First-principles data

formula	system	theory	remark	O 1s XPS binding energy shift (initial-state approximation) referenced to the mean of all O sites in the defect-free film [eV]	initial-state O 1s core-level binding energy shift relative to the same atom in the defect-free structure [eV]
amorphous In-Ga-Zn oxide (In:Ga:Zn = 3:2:1)	O atom (bonded to 2 In and 2 Ga; to 2 In and 1 Ga without the defect; 3.30 Å from the defect) at an O vacancy holding one H (charge -1; as H on metal; the missing O was bonded to 2 In and 1 Ga; nearest metals In at 1.9 Å, In at 2.1 Å, Ga at 2.4 Å, Ga at 3.3 Å and Ga at 3.4 Å)	r2SCAN meta-GGA	not checked against measurements; a learned potential made the glass; it may ionize in a larger cell; metals trap two of the electrons, and in HSE06 such forms are almost never as stable as charge +1; without the cell's charged background, about 0.2 eV higher per unit of positive charge; with the core hole its sign may differ	-0.12	0.03
amorphous GaZnO_x (Ga/Zn = 2/1)	O atom (bonded to 2 Ga and 1 Zn; 3.21 Å from the defect) at an O vacancy holding two H (charge 0; as two H on metals; the missing O was bonded to 2 Ga and 2 Zn; nearest metals Ga at 2.2 Å, Ga at 2.4 Å, Zn at 2.5 Å, Zn at 2.6 Å and Ga at 3.6 Å)	r2SCAN meta-GGA	not checked against measurements; a learned potential made the glass; with the core hole its sign may differ	0.17	0.39
amorphous InGaO_x (In/Ga = 1/2)	O atom (bonded to 1 In and 2 Ga; 3.02 Å from the defect) at interstitial H (charge +1; as a hydroxyl; nearest metals Ga at 2.3 Å, Ga at 2.5 Å, Ga at 2.6 Å, In at 2.8 Å and In at 2.9 Å)	r2SCAN meta-GGA	not checked against measurements; a learned potential made the glass; without the cell's charged background, about 0.2 eV higher per unit of positive charge; with the core hole its sign may differ	0.11	0.05
amorphous In-Ga oxide (In:Ga = 2:1)	O atom (bonded to 2 In and 1 Ga; 3.04 Å from the defect) at an O vacancy holding one H (charge -1; as H on metal; the missing O was bonded to 2 In and 2 Ga; nearest metals In at 1.9 Å, Ga at 1.9 Å, Ga at 2.1 Å, In at 2.6 Å and Ga at 3.5 Å)	r2SCAN meta-GGA	not checked against measurements; a learned potential made the glass; metals trap two of the electrons, and in HSE06 such forms are almost never as stable as charge +1; without the cell's charged background, about 0.2 eV higher per unit of positive charge; with the core hole its sign may differ	-0.37	-0.12
amorphous GaZnO_x (Ga/Zn = 1/1)	O atom (bonded to 2 Ga and 1 Zn; 2.78 Å from the defect) at interstitial H (charge -1; as H on metal; nearest metals Ga at 1.6 Å, Zn at 2.1 Å, Ga at 2.9 Å, Zn at 3.0 Å and Zn at 3.3 Å)	r2SCAN meta-GGA	not checked against measurements; a learned potential made the glass; usually not the lowest form at this charge; without the cell's charged background, about 0.2 eV higher per unit of positive charge; with the core hole its sign may differ	-0.22	-0.30
amorphous In-Ga-Zn oxide (In:Ga:Zn = 2:3:1)	O atom (bonded to 1 In and 2 Ga; to 2 In and 2 Ga without the defect; 2.75 Å from the defect) at an O vacancy holding one H (charge +1; as H on metal; the missing O was bonded to 2 In and 2 Ga; nearest metals In at 2.1 Å, Ga at 2.2 Å, Ga at 2.4 Å, In at 2.5 Å and Zn at 2.9 Å)	r2SCAN meta-GGA	not checked against measurements; a learned potential made the glass; without the cell's charged background, about 0.2 eV higher per unit of positive charge; with the core hole its sign may differ	-0.66	-0.08
amorphous InZnO_x (In/Zn = 1/3)	O atom (bonded to 2 In and 1 Zn; 3.91 Å from the defect) at interstitial H (charge -1; as a hydroxyl; nearest metals Zn at 2.5 Å, In at 2.5 Å, Zn at 2.6 Å, In at 2.7 Å and Zn at 2.7 Å)	r2SCAN meta-GGA	not checked against measurements; a learned potential made the glass; it may ionize in a larger cell; metals trap two of the electrons, and in HSE06 such forms are almost never as stable as charge +1; without the cell's charged background, about 0.2 eV higher per unit of positive charge; with the core hole its sign may differ	-0.28	0.00
amorphous GaZnO_x (Ga/Zn = 1/2)	O atom (bonded to 2 Ga and 1 Zn; to 2 Ga and 2 Zn without the defect; 2.67 Å from the defect) at interstitial H (charge -1; as a hydroxyl; nearest metals Zn at 2.5 Å, Zn at 2.6 Å, Ga at 2.7 Å, Zn at 2.7 Å and Ga at 2.7 Å)	r2SCAN meta-GGA	not checked against measurements; a learned potential made the glass; metals trap two of the electrons, and in HSE06 such forms are almost never as stable as charge +1; includes a lasting rearrangement of the glass; without the cell's charged background, about 0.2 eV higher per unit of positive charge; with the core hole its sign may differ	0.33	-0.90
amorphous In-Ga oxide (In:Ga = 3:1)	O atom (bonded to 3 In and 1 Ga; 3.89 Å from the defect) at interstitial H (charge +1; as a hydroxyl; nearest metals In at 2.5 Å, In at 2.7 Å, In at 2.9 Å, In at 3.0 Å and In at 3.1 Å)	r2SCAN meta-GGA	not checked against measurements; a learned potential made the glass; without the cell's charged background, about 0.2 eV higher per unit of positive charge; with the core hole its sign may differ	0.25	0.17
amorphous GaZnO_x (Ga/Zn = 1/5)	O atom (bonded to 1 Ga and 3 Zn; to 3 Zn without the defect; 2.90 Å from the defect) at interstitial H (charge -1; as H on metal; nearest metals Zn at 1.7 Å, Zn at 1.8 Å, Zn at 2.9 Å, Zn at 3.0 Å and Ga at 3.1 Å)	r2SCAN meta-GGA	not checked against measurements; a learned potential made the glass; usually not the lowest form at this charge; without the cell's charged background, about 0.2 eV higher per unit of positive charge; with the core hole its sign may differ	0.05	0.24
amorphous InGaZnO4 of low density (4.75 g/cm³)	O atom (bonded to 1 In and 2 Ga; 3.90 Å from the defect) at an O vacancy holding one H (charge -1; as H on metal; the missing O was bonded to 2 In, 1 Ga and 1 Zn; nearest metals In at 1.7 Å, Ga at 2.0 Å, In at 2.4 Å, Zn at 2.7 Å and Zn at 3.4 Å)	r2SCAN meta-GGA	not checked against measurements; a learned potential made the glass; it may ionize in a larger cell; metals trap two of the electrons, and in HSE06 such forms are almost never as stable as charge +1; without the cell's charged background, about 0.2 eV higher per unit of positive charge; with the core hole its sign may differ	-0.17	0.04
amorphous InZnO_x (In/Zn = 1/1)	O atom (bonded to 3 In and 1 Zn; to 4 In without the defect; 3.82 Å from the defect) at an O vacancy holding two H (charge +2; as one H on metal and a hydroxyl; the missing O was bonded to 3 In; nearest metals In at 1.9 Å, In at 2.3 Å, In at 2.7 Å, Zn at 3.3 Å and Zn at 3.4 Å)	r2SCAN meta-GGA	not checked against measurements; a learned potential made the glass; includes a lasting rearrangement of the glass; without the cell's charged background, about 0.2 eV higher per unit of positive charge; with the core hole its sign may differ	0.18	-0.02
am-Ga$_{2}$O$_{3}$	O atom (bonded to 3 Ga; 3.51 Å from the defect) at an O vacancy with one H 2.1 Å away (charge -1; as H on metal; the missing O was bonded to 3 Ga; the metals nearest to the vacant site are Ga at 1.4 Å, Ga at 1.6 Å, Ga at 2.2 Å, Ga at 3.2 Å and Ga at 3.6 Å)	r2SCAN meta-GGA	not checked against measurements; a learned potential made the glass; metals trap two of the electrons; without the cell's charged background, about 0.2 eV higher per unit of positive charge; with the core hole its sign may differ	-0.41	-0.04
non-crystalline In–Ga–Zn oxide with [In]:[Ga]:[Zn] = 1:1:2	O atom (bonded to 2 In and 2 Zn; 2.72 Å from the defect) at an O vacancy (charge 0; the missing O was bonded to 2 In and 1 Ga; nearest metals Ga at 1.5 Å, In at 1.7 Å, In at 2.2 Å, Ga at 3.3 Å and Ga at 3.5 Å)	r2SCAN meta-GGA	not checked against measurements; a learned potential made the glass; with the core hole its sign may differ	-0.06	0.12
non-crystalline In–Ga–Zn oxide with [In]:[Ga]:[Zn] = 1:2:1	O atom (bonded to 1 In, 1 Ga and 2 Zn; 3.94 Å from the defect) at interstitial H (charge -1; as H on metal; nearest metals Ga at 1.6 Å, Ga at 2.7 Å, Zn at 2.7 Å, Zn at 3.0 Å and Zn at 3.3 Å)	r2SCAN meta-GGA	not checked against measurements; a learned potential made the glass; usually not the lowest form at this charge; without the cell's charged background, about 0.2 eV higher per unit of positive charge; with the core hole its sign may differ	0.01	-0.12
amorphous In-Zn oxide (In:Zn = 5:1)	O atom (bonded to 4 In; 3.43 Å from the defect) at an O vacancy holding one H (charge +1; as H on metal; the missing O was bonded to 3 In; nearest metals In at 1.9 Å, In at 2.0 Å, In at 2.1 Å, In at 3.6 Å and In at 3.7 Å)	r2SCAN meta-GGA	not checked against measurements; a learned potential made the glass; without the cell's charged background, about 0.2 eV higher per unit of positive charge; with the core hole its sign may differ	0.40	0.01
amorphous InZnO_x (In/Zn = 1/2)	O atom (bonded to 1 In and 2 Zn; 3.57 Å from the defect) at an O vacancy (charge 0; the missing O was bonded to 2 In and 2 Zn; nearest metals In at 1.8 Å, Zn at 1.8 Å, Zn at 2.5 Å, In at 2.7 Å and Zn at 3.1 Å)	r2SCAN meta-GGA	not checked against measurements; a learned potential made the glass; with the core hole its sign may differ	-0.24	-0.23
non-crystalline In–Ga–Zn oxide with [In]:[Ga]:[Zn] = 1:3:2	O atom (bonded to 1 In, 1 Ga and 2 Zn; 2.92 Å from the defect) at an O vacancy holding one H (charge +1; as H on metal; the missing O was bonded to 2 Ga and 1 Zn; nearest metals Ga at 1.8 Å, Ga at 1.9 Å, Zn at 2.2 Å, Ga at 2.9 Å and Zn at 3.4 Å)	r2SCAN meta-GGA	not checked against measurements; a learned potential made the glass; without the cell's charged background, about 0.2 eV higher per unit of positive charge; with the core hole its sign may differ	0.37	0.07
non-crystalline In–Ga–Zn oxide with [In]:[Ga]:[Zn] = 3:1:2	O atom (bonded to 3 Ga; 2.55 Å from the defect) at an O vacancy with one H 2.0 Å away (charge -1; as H on metal; the missing O was bonded to 3 In; the metals nearest to the vacant site are In at 1.7 Å, In at 1.7 Å, In at 2.2 Å, Ga at 3.6 Å and Ga at 3.6 Å)	r2SCAN meta-GGA	not checked against measurements; a learned potential made the glass; metals trap two of the electrons, and in HSE06 such forms are almost never as stable as charge +1; without the cell's charged background, about 0.2 eV higher per unit of positive charge; with the core hole its sign may differ	0.35	-0.46
amorphous InGaO_x (In/Ga = 1/5)	O atom (bonded to 3 Ga; 2.07 Å from the defect) at interstitial H (charge +1; as a hydroxyl; nearest metals Ga at 2.3 Å, Ga at 2.5 Å, Ga at 2.5 Å, Ga at 2.7 Å and Ga at 3.2 Å)	r2SCAN meta-GGA	not checked against measurements; a learned potential made the glass; without the cell's charged background, about 0.2 eV higher per unit of positive charge; with the core hole its sign may differ	0.15	0.29
non-crystalline In–Ga–Zn oxide with [In]:[Ga]:[Zn] = 2:1:2	O atom (bonded to 1 In, 2 Ga and 1 Zn; 3.71 Å from the defect) at interstitial H (charge +1; as a hydroxyl; nearest metals Ga at 2.5 Å, Ga at 2.5 Å, Zn at 2.6 Å, In at 2.7 Å and In at 2.7 Å)	r2SCAN meta-GGA	not checked against measurements; a learned potential made the glass; includes a lasting rearrangement of the glass; without the cell's charged background, about 0.2 eV higher per unit of positive charge; with the core hole its sign may differ	0.48	-0.36
amorphous InGaO_x (In/Ga = 1/1)	O atom (bonded to 2 In and 1 Ga; 2.29 Å from the defect) at an O vacancy holding two H (charge 0; as two H on metals; the missing O was bonded to 3 In and 1 Ga; nearest metals In at 1.9 Å, In at 2.1 Å, Ga at 2.4 Å, In at 2.5 Å and In at 3.9 Å)	r2SCAN meta-GGA	not checked against measurements; a learned potential made the glass; with the core hole its sign may differ	0.12	0.25
amorphous InZnO_x (In/Zn = 1/5)	O atom (bonded to 1 In and 3 Zn; 3.13 Å from the defect) at an O vacancy (charge 0; the missing O was bonded to 2 In and 2 Zn; nearest metals In at 1.7 Å, Zn at 1.9 Å, Zn at 2.1 Å, In at 2.9 Å and Zn at 3.2 Å)	r2SCAN meta-GGA	not checked against measurements; a learned potential made the glass; it may ionize in a larger cell; with the core hole its sign may differ	0.54	0.22
non-crystalline In–Ga–Zn oxide with [In]:[Ga]:[Zn] = 10:1:1	O atom (bonded to 3 In; to 4 In without the defect; 1.80 Å from the defect) at interstitial H (charge -1; as a hydroxyl; nearest metals In at 2.6 Å, In at 2.6 Å, In at 2.8 Å, In at 2.9 Å and Zn at 2.9 Å)	r2SCAN meta-GGA	not checked against measurements; a learned potential made the glass; metals trap two of the electrons, and in HSE06 such forms are almost never as stable as charge +1; includes a lasting rearrangement of the glass; without the cell's charged background, about 0.2 eV higher per unit of positive charge; with the core hole its sign may differ	-0.20	-0.41